First-principles data

Calculations on an F atom (bonded to C, and to Mg of the surface; one of 2 alike) of intact adsorbed CF2 on clean (100) surface of MgO (coverage 0.71 per nm²) with r2SCAN+rVV10 (remark: at best metastable, as a reacted form is lower) yield a bond distance R(F–C) of 1.45 angstrom, a F–Mg bond length to the surface of 2.22 angstrom and a height along the surface normal, measured from the adsorbate-free slab's topmost heavy atom of 2.0 angstrom.
With r2SCAN, we obtain for vanadium at the silicon position adjacent to the fluorine interstitial in 4H-SiC (No. 186) (4H polytype, charge +2, Cs symmetry) a fluorine–carbon bond distance in the defect center of 1.455 angstrom and a total magnetic moment (spin contribution) of 0 μ_B.
With r2SCAN+rVV10, we obtain for an F atom (bonded to C; one of 3 alike) of intact adsorbed CF4 on hydroxylated monoclinic HfO2(-111), with 2.3 terminal OH and 2.3 bridging OH per nm² (coverage 0.76 per nm²) a bond distance R(F–C) of 1.32 angstrom and a height along the surface normal, measured from the adsorbate-free slab's topmost heavy atom of 1.8 angstrom.
Calculations on an F atom (in CF; bonded to C) of reacted CF3 (split into CF (on Ru) and 2 × F (on Al and Ru)) on bare RuAl(110) (coverage 1.00 per nm²) with r2SCAN+rVV10 (remark: other products may be lower) yield a bond distance R(F–C) of 1.27 angstrom and a height along the surface normal, measured from the adsorbate-free slab's topmost heavy atom of 3.2 angstrom.
With r2SCAN+rVV10, we obtain for an F atom (in CF2; bonded to C; one of 2 alike) of reacted CF2 (inserted into a surface Si-O bond) on dehydrated a-SiO₂ (strained, exposed Si sites, 1.4 free OH nm⁻²) (coverage 0.69 per nm²) (remark: one small patch, and a learned potential made the glass; the surface is metastable, as it has a lower form; other products may be lower) a bond distance R(F–C) of 1.36 angstrom and a height along the surface normal, measured from the adsorbate-free slab's topmost heavy atom of 0.3 angstrom.
Calculations on an F atom (in C2F3O2; bonded to C; one of 3 alike) of reacted CF3COOH (split into C2F3O2 (on Ir) and H (on O)) on (2×2) phase of fcc-site O on Ir(111) at 1/4 ML coverage (coverage 0.98 per nm²) with r2SCAN+rVV10 (remark: other products may be lower) yield a bond distance R(F–C) of 1.34 angstrom and a height along the surface normal, measured from the adsorbate-free slab's topmost heavy atom of 3.3 angstrom.
Calculations on an F atom (in C5HF6O2, which has no bond to the surface; bonded to C; one of 6 alike) of reacted hexafluoroacetylacetone (enol) (split into C5HF6O2 (with no bond to the surface) and H (on N)) on amorphous Si2N2O with 1.7 NH2, 3.4 OH and 3.4 NH per nm² (coverage 0.85 per nm²) with r2SCAN+rVV10 (remark: one small patch, and a learned potential made the glass; the surface is metastable, as it has a lower form; other products may be lower) yield a bond distance R(F–C) of 1.34 angstrom and a height along the surface normal, measured from the adsorbate-free slab's topmost heavy atom of 3.2 angstrom.
Calculations on an F atom (in C2H2F3O2; bonded to C; one of 3 alike) of reacted CF3COOH (turned into C2H2F3O2 (with H from the slab, on Si)) on H/Si₀.₅Ge₀.₅(100)-(2×1) with two H per dimer, one on each atom (coverage 0.82 per nm²) with r2SCAN+rVV10 (remark: one random arrangement of the alloy; other products may be lower) yield a bond distance R(F–C) of 1.34 angstrom and a height along the surface normal, measured from the adsorbate-free slab's topmost heavy atom of 3.8 angstrom.